First-principles data

otherwise H-covered Si(001)-2×1, band of the Si-H stretch of SiH bonded to two Si (one mode per cell) at the reacting site after the step Cl* + H* → HCl(g) (with both atoms from the first of two neighbouring top atoms that aren't dimerised (SiH-Cl and SiH-H); each site atom also has an outer H), 2.4 nm² cell / r²SCAN+rVV10 (remark: the product may have lower forms) / harmonic wavenumber: 2166 cm-1 / anharmonic wavenumber (Morse estimate): 2086 cm-1 / harmonic wavenumber with D in place of H: 1558 cm-1